Computed values

According to r2SCAN+U, monoclinic Mg8ZnMo15O32 (Cm, #8) has a maximum atomic magnetic moment μ_max of 1.75 μ_B, a μ0M of 0.03 T and an energy change from FM to the most stable non-FM ordering of -196 meV per magnetic atom.